DFT results

(11-20)-oriented ordered Ba$_{0.5}$Sr$_{0.5}$F surface (space group R-3m, #166), 11.0 Å slab
functional: PET-MAD-S 1.6 (machine-learned potential)
surface energy σ: 0.4 J/m²

Fe2CoSnN (space group P4/mmm)
functional: DFT-PBEsol
mean density of states in a window of roughly ±0.4 eV centred on E$_{F}$: 0.910 states/eV per atom
degree of spin polarisation around E$_{F}$: -16.98 %
maximum local spin moment: 1.410 μ_B

In$_{4}$HfMg$_{3}$ (space group C2/m, #12)
functional: DFT-PBEsol
cell parameter a: 6.310 Å
unit-cell parameter b: 6.297 Å
lattice constant c: 9.240 Å

In2SSeTe, neutral Se antisite on the Te site (Se(Te)) in a sheet, 35-atom supercell, referenced to the pure elements
functional: DFT (r2SCAN)
energy of formation: -0.7 eV